Compound	Symmetry	Functional	ΔHf [eV per atom]
Sn2OFBr	#67	DFT (LDA)	-1.61